First-principles data

compound	symmetry	case	functional	remark	formation energy [eV]
NaGaAs	C2/m	neutral Ga-on-As antisite, 36-atom cell, from the pure elements	r2SCAN+D3(BJ)	doubtful: it includes the strain energy of another functional's geometry	2.18
RbNaAgSb	P2₁/m, no. 11	Ag_Sb⁰ defect, supercell size: 32 atoms, reference: pure elements	SevenNet-l3i5+D3(BJ) (machine-learned potential)	-	1.81
InAlSe₃	Cmc2₁, no. 36	In_Al⁰ defect, supercell size: 30 atoms, reference: pure elements	r2SCAN+D3(BJ)	-	0.86
TaNb₅C₃	R3, no. 146	Taᵢ⁰ defect, supercell size: 36 atoms, reference: pure elements	r2SCAN+SOC	-	7.20
Si₂CGe	Cm, no. 8	v_Si⁰ defect (site 3 of 8), supercell size: 48 atoms, reference: pure elements	r2SCAN	-	-1.35
Cd₃Zn₂Se₄Te	Imm2, no. 44	v_Cd⁰ defect (next to 2 Se and 2 Te), supercell size: 30 atoms, reference: pure elements	r2SCAN	-	2.40
MgPt₆Al	P4/mmm, no. 123	Mg_Pt⁰ defect (next to 4 Al and 8 Pt), supercell size: 32 atoms, reference: pure elements	MACE-MPA-0 (machine-learned potential)	-	-1.09
Ba₃Ga₅	P6₃/mmc, no. 194	v_Ga⁰ defect (4-fold site), Ga-rich environment, 32 atoms per supercell	PBEsol	-	1.69
WMoIr₃Co₃	P-6m2, no. 187	v_Co⁰ defect, supercell size: 24 atoms, reference: pure elements	optB88-vdW	doubtful: it includes the strain energy of another functional's geometry	1.71
RuFeP₄	P2/m, no. 10	v_Fe⁰ defect, supercell size: 24 atoms, reference: pure elements	MACE-MPA-0+D3(BJ) (machine-learned potential)	-	3.80
YHf₂N₃	Immm, no. 71	v_N⁰ defect (site 1 of 2), supercell size: 30 atoms, reference: pure elements	r2SCAN	doubtful	3.84
Ca₈Sb₅P	I-4, no. 82	v_Sb⁰ defect (site 2 of 2), supercell size: 28 atoms, reference: pure elements	PBEsol	-	0.75
Pb₄Sn₃S₇	Imm2, no. 44	Sn_S⁰ defect (site 3 of 7), supercell size: 28 atoms, reference: pure elements	r2SCAN	-	2.71
Hf₂Se₃Te	Cm, no. 8	Cuᵢ⁰ defect, supercell size: 36 atoms, reference: pure elements	LDA	doubtful: it includes the strain energy of another functional's geometry	0.78
ScBiFe2O6	Amm2	neutral O vacancy (next to 1 Fe), 30-atom cell, from the pure elements	HSE06	not the ground state	3.28
In₄HgSe₃	Pmn2₁, no. 31	v_In⁰ defect (site 1 of 3), supercell size: 32 atoms, reference: pure elements	HSE06	doubtful: it includes the strain energy of another functional's geometry	0.42
Hf₂TiPt₉	P4/mmm, no. 123	Nᵢ⁰ defect, supercell size: 24 atoms, reference: pure elements	PET-MAD-S 1.6 (machine-learned potential)	-	1.65
Ti₂CrCN₂	Immm, no. 71	Cr_Ti⁰ defect, supercell size: 30 atoms, reference: pure elements	PBEsol	doubtful	2.52
Cd₄Zn₄Se₇Te	Pmm2, no. 25	Znᵢ⁰ defect, supercell size: 32 atoms, reference: pure elements	HSE06	doubtful: it includes the strain energy of another functional's geometry	2.62
TiRu3O8	P2/m	neutral Ru vacancy (site 1 of 2), 48-atom cell, from the pure elements	r2SCAN	-	3.61
CaPt2ZnSi	P4/nmm	neutral Si vacancy, 30-atom cell, from the pure elements	r2SCAN	-	2.01
Ti₈PdSi₂Sb₄	C2, no. 5	Arᵢ⁰ defect, supercell size: 30 atoms, reference: pure elements	r2SCAN	-	5.31
Pb₆SSe₄Te	P1, no. 1	Pbᵢ⁰ defect, supercell size: 36 atoms, reference: pure elements	r2SCAN	-	2.09
BaCuZnAl	R3m, no. 160	Hᵢ⁰ defect, supercell size: 32 atoms, reference: pure elements	HSE06	doubtful: it includes the strain energy of another functional's geometry	-0.71